{"compound": "Ga dangling bond with two Sb and one O back-bond near the Al2O3/Ga-terminated GaSb(001) interface", "system": "0.2 Å into the GaSb from interface 1, the upper cation-terminated (001) face of GaSb against Al2O3, total charge 0, reaction: Ga• + H2 → Ga-H + H", "method": "HISS", "remark": "one path at one site in one model; not checked against measurements", "total-energy change from separated reactants to separated products [eV]": 1.49}
{"compound": "Si dangling orbital (•Si≡Ge2O) in the near-interface region of HfO2/SiO2 on (001)-oriented Si0.75Ge0.25 strained to the Si lattice", "system": "0.4 Å into the Si0.75Ge0.25 from interface 4, the lower (001) face of Si0.75Ge0.25 against SiO2, total charge 0, reaction: Si• + H2 → Si-H + H", "method": "r²SCAN+rVV10", "remark": "one path at one site in one model; the same calculation in HSE06 missed its lab check", "total-energy change from separated reactants to separated products [eV]": 0.99}
{"compound": "N3≡Si• dangling bond near the Si3N4/GaN(1-100) interface", "system": "4.5 Å into the amorphous Si3N4 from interface 1, total charge 0, reaction: Si• + H2 → Si-H + H", "method": "HISS", "remark": "one path at one site in one model; not checked against measurements", "total-energy change from separated reactants to separated products [eV]": 0.59}
{"compound": "threefold-coordinated Ge atom bonded to three Si atoms near the interface of strain-relaxed Si0.75Ge0.25(001) with SiO2", "system": "0.5 Å into the Si0.75Ge0.25 from interface 2, total charge 0, reaction: Ge• + HF → Ge-F + H", "method": "RPBE", "remark": "one path at one site in one model; not checked against measurements", "total-energy change from separated reactants to separated products [eV]": 1.45}
{"compound": "Si dangling bond backed by two O and one Ge near the interface of SiO2 on the (001) face of Ge", "system": "1.1 Å into the amorphous SiO2 from interface 2, total charge 0, reaction: Si• + HF → Si-F + H", "method": "HSE06", "remark": "one path at one site in one model; not checked against measurements", "total-energy change from separated reactants to separated products [eV]": -0.48}
{"compound": "near-interface Ge dangling bond backed by three Ge, GeO2 on Ge(001), model 2", "system": "2.3 Å into the Ge from interface 1, total charge 0, reaction: Ge• + H2 → Ge-H + H", "method": "HISS", "remark": "one path at one site in one model; not checked against measurements", "total-energy change from separated reactants to separated products [eV]": 1.31}
{"compound": "a Ga dangling bond (backed by two As and one O) near the interface of Al2O3 on cation-terminated In0.5Ga0.5As(001)", "system": "0.5 Å into the In0.5Ga0.5As from interface 2, the lower cation-terminated (001) face of In0.5Ga0.5As against Al2O3, total charge 0, reaction: Ga-H + HCl → Ga-Cl + H2", "method": "r²SCAN+rVV10", "remark": "one path at one site in one model; not checked against measurements", "total-energy change from separated reactants to separated products [eV]": -1.32}
{"compound": "Si dangling bond back-bonded to three Si atoms near the HfSiO4/Si(001) interface", "system": "0.5 Å into the Si from interface 2, the lower (001) face of Si against HfSiO4, total charge 0, reaction: Si• + HF → Si-F + H", "method": "HISS", "remark": "one path at one site in one model; not checked against measurements", "total-energy change from separated reactants to separated products [eV]": 0.19}
{"compound": "N3≡Ga• dangling bond near the HfO2/GaN(0001) interface", "system": "0.7 Å into the GaN from interface 1, the Ga face, (0001), of GaN against HfO2, total charge 0, reaction: Ga• + HF → Ga-F + H", "method": "r2SCAN", "remark": "one path at one site in one model; not checked against measurements", "total-energy change from separated reactants to separated products [eV]": 0.06}
{"compound": "a Si dangling bond (backed by three Si) near the interface of HfO2 on Si(001)", "system": "0.7 Å into the Si from interface 2, the lower (001) face of Si against HfO2, total charge 0, reaction: Si• + HF → Si-F + H", "method": "r²SCAN+rVV10", "remark": "one path at one site in one model; a carrier stays in the bands, so the reacting atoms have another charge; not checked against measurements", "total-energy change from separated reactants to separated products [eV]": -0.23}
{"compound": "C DB with three Si nearest neighbours near the interface of SiO2/4H-SiC, polar faces", "system": "0.8 Å into the 4H-SiC from interface 2, the C face, (000-1), of 4H-SiC against SiO2, total charge 0, reaction: C• + HCl → C-Cl + H", "method": "HSE06", "remark": "one path at one site in one model; not checked against measurements", "total-energy change from separated reactants to separated products [eV]": 2.86}
{"compound": "C dangling bond back-bonded to three Si atoms near the Al2O3/4H-SiC(0001) interface", "system": "1.0 Å into the 4H-SiC from interface 2, the C face, (000-1), of 4H-SiC against Al2O3, total charge 0, reaction: C• + H2 → C-H + H", "method": "r²SCAN+rVV10", "remark": "one path at one site in one model; an end point may not be fully relaxed; the same calculation in HSE06 missed its lab check", "total-energy change from separated reactants to separated products [eV]": 0.47}
{"compound": "near-interface N dangling bond back-bonded to two Si for Si3N4 on polar Al0.25Ga0.75N faces", "system": "1.8 Å into the amorphous Si3N4 from interface 2, the N face, (000-1), of Al0.25Ga0.75N against Si3N4, total charge 0, reaction: N• + H2 → N-H + H", "method": "HISS", "remark": "one path at one site in one model; the dangling bond's spin starts on another atom; not checked against measurements", "total-energy change from separated reactants to separated products [eV]": -0.26}
{"compound": "Ga3≡As• dangling bond near the HfO2/GaAs(110) interface", "system": "1.2 Å into the GaAs from interface 2, the lower (110) face of GaAs against HfO2, total charge 0, reaction: As• + HCl → As-Cl + H", "method": "r²SCAN+rVV10", "remark": "one path at one site in one model; not checked against measurements", "total-energy change from separated reactants to separated products [eV]": 1.79}
{"compound": "three-coordinated Si defect (2 × Si, 1 × O neighbors) near the interface of Si(001) with a SiO2/Hf0.5Zr0.5O2 stack, SiO2 next to the Si", "system": "0.5 Å into the Si from interface 4, the lower (001) face of Si against SiO2, total charge 0, reaction: Si• + H2 → Si-H + H", "method": "HSE06", "remark": "one path at one site in one model; this method missed its lab check", "total-energy change from separated reactants to separated products [eV]": 0.89}
{"compound": "SiO2 on Si(110)", "system": "Si dangling bond (backed by three Si, a centre of the Pb family) near the interface, 0.9 Å into the Si from interface 1, total charge 0, reaction: Si• + HCl → Si-Cl + H", "method": "HSE06", "remark": "one path at one site in one model; not checked against measurements", "total-energy change from separated reactants to separated products [eV]": 0.83}